Simulation summary

## rhombohedral indium gallium zinc oxide (No. 160), substitutional vanadium impurity at the Zn site
hybrid DFT (HSE06) results
remark: less sure for a partly filled d or f shell; the host's gap may be too narrow; this method missed its lab check
transition level above valence band (+3/+2): 1.55 eV
transition level below conduction band (+3/+2): 1.49 eV
transition level above valence band (+2/+1): 2.05 eV
transition level below conduction band (+2/+1): 0.98 eV

## Sb_Mo in free-standing monolayer 2H-MoSe₂
dielectric-dependent range-separated hybrid r²SCAN results
remark: the defect holds the carrier little better than the perfect sheet does; such values missed their lab check
transition level above valence band (-1/-2): 2.54 eV
transition level below conduction band (-1/-2): -0.10 eV
transition level relative to the vacuum level (-1/-2): -3.45 eV

## β-gallium oxide (No. 12), Al_Ga-Oᵢ pair, lowest formation energy configuration for each q
DFT (r2SCAN) results
remark: not checked against measurements
transition level above valence band (0/-2): 2.29 eV
pressure coefficient of the transition level's height above the valence band (0/-2): 4 meV/GPa
pressure coefficient of the transition level's depth below the conduction band (0/-2): 41 meV/GPa

## W_Se/V_Se complex (vacancy on the opposite side of the layer) in free-standing monolayer 2H-WSe₂
hybrid DFT (HSE06) results
remark: such values missed their lab check
transition level above valence band (+2/+1): -0.48 eV
transition level below conduction band (+2/+1): 2.55 eV
transition level relative to the vacuum level (+2/+1): -5.95 eV
transition level above valence band (+1/0): 0.39 eV
transition level below conduction band (+1/0): 1.69 eV
transition level relative to the vacuum level (+1/0): -5.09 eV

## gallium nitride, Wᵢ center
DD-RSH-CAM results
remark: a lower state may be missing; spin-orbit coupling matters here, and is left out; less sure for a partly filled d or f shell; this method missed its lab check
transition level above valence band (+4/+3): 1.45 eV
transition level below conduction band (+4/+3): 2.18 eV
transition level above valence band (+3/+2): 2.00 eV
transition level below conduction band (+3/+2): 1.63 eV
transition level above valence band (+2/0): 3.24 eV
transition level below conduction band (+2/0): 0.39 eV

## interstitial O in amorphous In-Ga-Zn oxide (In:Ga:Zn = 1:4:1), at a site where it rests at charge 0 as a peroxide ion, with O bonded to Ga at 1.90 Å, Zn at 2.00 Å, and O bonded to Ga at 2.00 Å, Ga at 2.18 Å
DFT (r2SCAN) results
remark: a learned potential made the glass; not checked against measurements, and a related check on crystals missed; one site in one model
transition level above valence band (0/-2): 0.31 eV

## vacancy of Se beside a vacancy of Se across the layer in free-standing monolayer SnSe (puckered)
hybrid DFT (HSE06) results
remark: an unsure charge correction; such values missed their lab check
transition level above valence band (+2/0): 0.42 eV
transition level below conduction band (+2/0): 1.18 eV
transition level relative to the vacuum level (+2/0): -4.36 eV

## Au/2H-MoS₂ (adatom on a free-standing monolayer, εxx = εyy = +2%)
rev-vdW-DF2 results
remark: such values missed their lab check
transition level above valence band (+1/0): 0.27 eV
transition level below conduction band (+1/0): 1.04 eV
transition level relative to the vacuum level (+1/0): -5.78 eV
transition level above valence band (0/-1): 1.46 eV
transition level below conduction band (0/-1): -0.15 eV
transition level relative to the vacuum level (0/-1): -4.59 eV

## Ni_Te in free-standing monolayer 2H-MoTe₂
dielectric-dependent range-separated hybrid r²SCAN results
remark: such values missed their lab check
transition level above valence band (+1/0): 0.23 eV
transition level below conduction band (+1/0): 1.67 eV
transition level relative to the vacuum level (+1/0): -5.17 eV
transition level above valence band (0/-1): 1.55 eV
transition level below conduction band (0/-1): 0.35 eV
transition level relative to the vacuum level (0/-1): -3.84 eV

## cubic diamond (carbon), Cu_C center
DD-RSH-CAM results
remark: less sure for a partly filled d or f shell; this method missed its lab check
transition level above valence band (+1/0): 0.93 eV
transition level below conduction band (+1/0): 4.63 eV
transition level above valence band (0/-1): 2.91 eV
transition level below conduction band (0/-1): 2.64 eV
transition level above valence band (-1/-2): 4.12 eV
transition level below conduction band (-1/-2): 1.44 eV

## HfO2 (Pca21), Ir on Hf's site
r²SCAN with HSE06 band edges results
remark: spin-orbit coupling matters here, and is left out; less sure for a partly filled d or f shell; the carriers may be the host's own; a charge may not be stable; the host's gap may be too narrow
transition level above valence band (+3/+2): 0.39 eV
transition level below conduction band (+3/+2): 5.69 eV

## h-boron nitride (No. 194), Nb_B center
r²SCAN+rVV10 with HSE06 band edges results
remark: less sure for a partly filled d or f shell; an unsure finite-size correction; the host's gap may be too narrow
transition level above valence band (+2/+1): 1.54 eV
transition level below conduction band (+2/+1): 3.98 eV

## 4H-SiC (P63mc), interstitial Ta, net spin 1 μB at charge +4 and 0 μB at charge +3
HISS results
remark: the same atoms are lower as another defect; an unsure charge correction; this method missed its lab check
transition level above valence band (+4/+3): 0.53 eV
transition level below conduction band (+4/+3): 3.15 eV

## corundum (alumina), Ca_Al center, lowest formation energy configuration for each q
hybrid DFT (HSE06) results
remark: not checked against measurements
transition level above valence band (+1/0): 0.64 eV
pressure coefficient of the transition level's height above the valence band (+1/0): -5 meV/GPa
pressure coefficient of the transition level's depth below the conduction band (+1/0): 56 meV/GPa

## adsorbed K atom (K_ad) on free-standing monolayer 1T-ZrS₂
rev-vdW-DF2 results
remark: a shallow level, mostly set by the cell's size; depends on the cell's size; such values missed their lab check
transition level above valence band (+1/0): 0.95 eV
transition level below conduction band (+1/0): 0.19 eV
transition level relative to the vacuum level (+1/0): -5.65 eV

## diamond cubic Si (Fd-3m), K on Si's site
DD-RSH-CAM results
remark: not converged with the cell's size
transition level above valence band (0/-1): 0.85 eV
transition level below conduction band (0/-1): 0.24 eV

## O interstitial in amorphous In-Ga-O (In:Ga = 3:1), site forming a peroxide in charge state 0, one O bonded to Ga (2.07 Å) and two In (2.25 and 2.61 Å), the other to two In (2.05 and 2.19 Å)
DFT (r2SCAN) results
remark: a learned potential made the glass; not checked against measurements, and a related check on crystals missed; one site in one model
transition level above valence band (0/-2): 0.92 eV

## zinc-blende aluminum phosphide (No. 216), C_P center
r²SCAN with HSE06 band edges + a hydrogenic model with r²SCAN's band mass results
remark: this method missed its lab check
transition level above valence band (0/-1): 0.14 eV
transition level below conduction band (0/-1): 2.14 eV

## amorphous Si₃N₄ with one added Zn atom, average of the lowest-energy sites of the cells
PBEsol on r²SCAN geometries results
remark: not checked against measurements; a learned potential made the glass; the guest binds to a flaw of the glass in some cells; a charge between them is left out, as it didn't stay on the guest
transition level above valence band (+2/0): 1.15 eV

## interstitial Na atom in organosilicate glass (SiCOH) with one methyl per three Si atoms, average of the lowest-energy sites of the cells
DFT (r2SCAN) results
remark: not checked against measurements; the glass is a bond-switching model
transition level above valence band (+1/0): 5.46 eV

## B-Ta2O5 (C2/c), interstitial Ru
G₀W₀@r²SCAN + r²SCAN relaxation energies results
remark: a lower state may be missing; less sure for a partly filled d or f shell; a charge may not be stable; the host's gap is unsure; not converged with the cell's size; not checked against measurements
transition level above valence band (+3/+2): 2.19 eV

## zinc-blende InP (F-43m), interstitial Al
r²SCAN+rVV10 with HSE06 band edges results
remark: a lower state may be missing
transition level above valence band (+2/+1): 1.12 eV
transition level below conduction band (+2/+1): 0.29 eV

## cubic cuprous oxide (No. 224), Siᵢ center
r²SCAN with HSE06 band edges results
remark: a lower state may be missing; spin-orbit coupling matters here, and is left out; the carriers probably lie mostly on the host's atoms
transition level above valence band (0/-1): 1.48 eV
transition level below conduction band (0/-1): 0.56 eV

## A-type lanthanum oxide, Hᵢ center, overall spin moment 0 μB when the defect charge is +1, 1 μB when it is 0
hybrid DFT (HSE06) results
remark: one charge is never the lowest (negative U)
transition level above valence band (+1/0): 4.80 eV
transition level below conduction band (+1/0): 0.44 eV